Computed values

Crystal, Symmetry, Functional, Result
C3Li4Mn2O15, R3c, r²SCAN+U, magnetization M 0.0 Bohr magnetons per atom
BeP2Zn(010), Pca2_1, r²SCAN, ionisation energy 5.7 eV